Calculated properties

Calculations on an Al atom occupying a Mg lattice site (AlMg) in cubic magnesium thioindate (space group Fd-3m) with HSE yield an ε(+/0) − Ev of 2.70 eV and an Ec − ε(+/0) of 0.05 eV.
With r2SCAN with HSE06 band edges, we obtain for a Li atom occupying a Sr lattice site (LiSr) in triclinic Sr2B5O9(OH)·H2O (space group P1) (Wyckoff site 1a, x = 0.0, y = 0.81, z = 0.48) (remark: further charges may be stable) an ε(0/-) − Ev of 2.25 eV and an Ec − ε(0/-) of 4.70 eV.
With r2SCAN+rVV10 with HSE06 band edges, we obtain for interstitial H in Tl2HfSe3 (space group P21/m) an ε(+/-) − Ev of 0.43 eV and an Ec − ε(+/-) of 0.59 eV.
With r2SCAN with HSE06 band edges, we obtain for a missing Sn atom (VSn) in orthorhombic HfSnO4 (space group Cmmm) an ε(4+/3+) − Ev of 0.34 eV, an Ec − ε(4+/3+) of 3.78 eV, an ε(+/0) − Ev of 1.32 eV, an Ec − ε(+/0) of 2.80 eV, an ε(0/3-) − Ev of 1.49 eV and an Ec − ε(0/3-) of 2.63 eV.
Calculations on a vanadium atom occupying a Ti lattice site in monoclinic TiGe2O6 (space group C2/c) with HSE yield an ε(+/0) − Ev of 2.18 eV, an Ec − ε(+/0) of 2.94 eV, an ε(0/-) − Ev of 3.26 eV and an Ec − ε(0/-) of 1.87 eV.
With r2SCAN+rVV10 with HSE06 band edges, we obtain for a Si atom occupying an Al lattice site (SiAl) in monoclinic Ba2CaAl2P4 (space group C2/m) an ε(+/0) − Ev of 1.00 eV and an Ec − ε(+/0) of 0.02 eV.
Calculations on C on S's site next to a vacancy of S in 2H-WS2 (space group P63/mmc) with r²SCAN yield an ε(0/-) − Ev of 0.83 eV.
With HSE, we obtain for H at an interstitial site (H_{i}) in triclinic CaHfTi2O7 (space group P-1) an ε(+/0) − Ev of 3.86 eV, an Ec − ε(+/0) of 0.77 eV, an ε(0/-) − Ev of 4.12 eV and an Ec − ε(0/-) of 0.51 eV.
Calculations on V on Zn's site in Y2ZnS4 (space group Pnma) with r2SCAN with HSE06 band edges (remark: further charges may be stable) yield an ε(0/-) − Ev of 3.14 eV and an Ec − ε(0/-) of 0.24 eV.
Calculations on a missing P atom (VP) in cubic In7AlP8 (space group F-43m) (16e site (0.88, 0.88, 0.88)) with HSE (remark: further charges may be stable) yield an ε(3+/+) − Ev of 0.12 eV, an Ec − ε(3+/+) of 1.58 eV, an ε(+/-) − Ev of 1.18 eV and an Ec − ε(+/-) of 0.51 eV.
With r2SCAN+rVV10 with HSE06 band edges, we obtain for a native Pt interstitial (Pt_{i}) in cubic rubidium hexachloroplatinate(IV) (space group Fm-3m) (remark: further charges may be stable) an ε(4+/2+) − Ev of 0.16 eV, an Ec − ε(4+/2+) of 3.00 eV, an ε(2+/+) − Ev of 1.45 eV, an Ec − ε(2+/+) of 1.71 eV, an ε(+/0) − Ev of 1.71 eV and an Ec − ε(+/0) of 1.44 eV.
With r²SCAN, we obtain for the H-H pair (H_{i}–H_{i}) in cubic magnesia (space group Fm-3m) an ε(2+/0) − Ev of 2.61 eV and an ε(0/2-) − Ev of 5.29 eV.
With r2SCAN+rVV10 with HSE06 band edges, we obtain for a Tm atom occupying a Cd lattice site (TmCd) in trigonal CdZnSe2 (space group P3m1) (remark: 4f levels left out) an ε(+/0) − Ev of 1.74 eV and an Ec − ε(+/0) of 0.02 eV.
Calculations on In on Na's site in NaInSnS4 (space group I-4) with r2SCAN+rVV10 with HSE06 band edges (remark: further charges may be stable) yield an ε(2+/+) − Ev of 1.59 eV, an Ec − ε(2+/+) of 1.59 eV, an ε(+/0) − Ev of 1.77 eV and an Ec − ε(+/0) of 1.40 eV.
Calculations on F on N's site next to interstitial H in wurtzite GaN (space group P63mc) with r²SCAN yield an ε(3+/+) − Ev of 0.57 eV.
With r2SCAN with HSE06 band edges, we obtain for a Tb atom occupying a Cd lattice site (TbCd) in rhombohedral K2Cd(SeO3)2 (space group R-3m) (remark: 4f levels left out) an ε(+/-) − Ev of 4.24 eV and an Ec − ε(+/-) of 1.23 eV.